Cd5Mg2STe6 (space group Cm, monoclinic) / HSE06 / ΔH_f: -0.73 eV/atom
Na5H4F (space group R-3m, rhombohedral) / r2SCAN / ΔH_f: -0.83 eV/atom
Pd3In2Sn3 (space group R-3m) / LDA / ΔH_f: -0.18 eV/atom
Ga5NiU (space group P4/mmm, tetragonal) / r2SCAN (remark: not the ground state; doubtful) / ΔH_f: -0.39 eV/atom
Al2Ga3P4Sb (space group Cm, monoclinic) / r2SCAN / ΔH_f: -0.50 eV/atom
Ti3ZrSi3Ge (space group Pm, monoclinic) / HSE06 (remark: doubtful: it includes the strain energy of another functional's geometry) / ΔH_f: -0.80 eV/atom
Bi2SbTe3 (space group P-3m1) / r2SCAN+rVV10 / ΔH_f: -0.21 eV/atom
WO2 (space group R3m) / rev-vdW-DF2 / ΔH_f: -2.07 eV/atom [expt.: WO2 (monoclinic, P21/c): formation enthalpy = -589.5 kJ/mol (298 K)]
Re3ZrS5Te3 (space group P3m1, trigonal) / MACE-MPA-0 (machine-learned potential) (remark: doubtful: it includes the strain energy of another functional's geometry) / ΔH_f: -0.31 eV/atom
NbRu3 (space group I4/mmm) / LDA (remark: doubtful: it includes the strain energy of another functional's geometry) / ΔH_f: -0.06 eV/atom
Pb4SSe2Te (space group P4/mmm, tetragonal) / LDA / ΔH_f: -0.47 eV/atom
PtPd3Mo4 (space group Fmm2, orthorhombic) / PBEsol / ΔH_f: -0.13 eV/atom
SnPbLi2S2Se2 (space group P2, monoclinic), ordered P2 structure with 44% unlike-atom pairs / AM05 (remark: doubtful: it includes the strain energy of another functional's geometry) / ΔH_f: -0.74 eV/atom
orthorhombic ZnCu2GeS4 / LDA (remark: doubtful: it includes the strain energy of another functional's geometry) / ΔH_f: -0.53 eV/atom
TiSTe (space group Aem2) / r2SCAN+rVV10 / ΔH_f: -1.21 eV/atom
MgSr2BN3 (space group P4/mmm, tetragonal) / HSE06 (remark: doubtful: it includes the strain energy of another functional's geometry) / ΔH_f: -0.79 eV/atom
Mg2Cd6Se5Te3 (space group P3m1, trigonal) / r2SCAN / ΔH_f: -0.82 eV/atom
IrCo3Ta2 (space group R-3m, rhombohedral) / MS-B86bl (remark: doubtful) / ΔH_f: -0.31 eV/atom
Ta3TiC4 (space group Pm-3m) / MS2 / ΔH_f: -0.71 eV/atom
OsNaCsO4 (space group I-4, tetragonal) / r2SCAN / ΔH_f: -1.44 eV/atom
AuCoTi6 (space group I4/mmm, tetragonal) / LDA (remark: doubtful: it includes the strain energy of another functional's geometry) / ΔH_f: -0.19 eV/atom
Al2InVCa2S8 (space group P-42m, tetragonal) / MS0 (remark: doubtful: it includes the strain energy of another functional's geometry) / ΔH_f: -1.41 eV/atom
MoTa2Cd (space group P4/mmm, tetragonal) / MS-B86bl / ΔH_f: 0.09 eV/atom
TiCu3 (space group Pmmn) / LDA (remark: doubtful: it includes the strain energy of another functional's geometry) / ΔH_f: -0.11 eV/atom